First-principles data

With r²SCAN, we obtain for FeCo3Ni4B4 (space group Amm2, orthorhombic) a magnetic moment per atom of 0.58 μ_B/atom.

Calculations on a (11-20) film of MnSb (about 8 Å thick) with PBEsol yield a magnetic moment per atom of 1.59 μ_B/atom.